First-principles data

CaYPd$_2$Sn$_2$ (space group P$\bar{3}$m1) by PET-MAD-S 1.6 (machine-learned potential) -> E$_f$ -0.9 eV atom⁻¹
In$_4$NPAs$_2$ (space group P3m1) by DFT (PBEsol) -> E$_f$ 0.0 eV atom⁻¹